Simulation summary

Task: estimate the HSEsol result for AlLu3C [Pm-3m, cubic] (on the lattice of Y3AlC).
Answer: lowest zone-centre optic mode frequency (negative when imaginary) 84.11 cm-1

Q: What does SevenNet-0 (machine-learned potential) give for Zn2CsBO3Cl2 [R32, rhombohedral] (-1% biaxial strain in the (0001) plane) (remark: without LO-TO splitting)?
A: The maximum zone-center phonon frequency (no LO-TO splitting) is 1225 cm-1.

Q: What does r²SCAN give for Zn5Pd [P-62m, hexagonal]?
A: The heat of formation is -0.2 eV atom⁻¹.

Q: What does SevenNet-l3i5 (machine-learned potential) give for SnGeSeTe [Pm, monoclinic]?
A: The heat of formation is -0.3 eV atom⁻¹.

Task: estimate the r2SCAN+D3(BJ) result for Al2SeSI2 [P-1] (remark: doubtful).
Answer: me* 0.51 m₀

Task: estimate the r2SCAN+rVV10 result for TiNbC [Pmmn, orthorhombic].
Answer: electronic density of states near the Fermi level (within about 0.2 eV) 0.572 states/eV per atom

Task: estimate the GW (G0W0 from r2SCAN) result for KLaTl2I6 [R3].
Answer: calculated energy band gap 5.0 eV

Q: What does MACE-MPA-0 (machine-learned potential) give for AlTiIrW [F-43m, cubic]?
A: The longitudinal sound speed in the polycrystalline material is 4.681 km/s, the S-wave velocity of the polycrystalline material is 1.764 km/s and the θD from the mean sound velocity is 241.2 K.